Simulation summary

| Formula | Case | Method | Remark | Fragmentation energy at 0 K [eV] |
|---|---|---|---|---|
| formation of the SiH3⁻ fragment ion from gas-phase SnH2(SiH3)⁻ by neutral loss of SnH2 | - | ωB97M-V//ωB97X-D3(BJ) | not checked against measurements | 2.45 |
| gas-phase dissociation Ni(iPr-amd)⁺ → Ni + iPr-amd⁺ (rearranged) | iPr-amd: N,N'-diisopropylacetamidinato | ωB97M-V//ωB97X-D3(BJ) | not checked against measurements | 2.52 |
| gas-phase dissociation CoMe⁺ → Co⁺ + CH3 | - | ωB97M-V//ωB97X-D3(BJ) | not checked against measurements; the double hybrid and the other functionals disagree | 2.24 |
| gas-phase dissociation GeCl2(OMe)⁻ → GeCl(OMe)⁻ + Cl | - | ωB97M-V//ωB97X-D3(BJ) | not checked against measurements | 4.59 |
| the gas-phase dissociation MoMeCl⁺ → MoMe⁺ + Cl | - | ωB97M-V//ωB97X-D3(BJ) | not checked against measurements | 3.28 |
| gas-phase dissociation Mo(O)MeCl⁻ → MoMeCl + O⁻ | - | ωB97M-V//ωB97X-D3(BJ) | not checked against measurements | 6.72 |
| gas-phase dissociation IrMeCl3⁻ → IrMeCl2 + Cl⁻ | - | ωB97M-V//ωB97X-D3(BJ) | not checked against measurements; a ground state's spin is unsure | 2.23 |
| MnCl(CO)⁺ → Mn(CO)⁺ + Cl (gas phase) | - | ωB97M-V//ωB97X-D3(BJ) | not checked against measurements | 3.92 |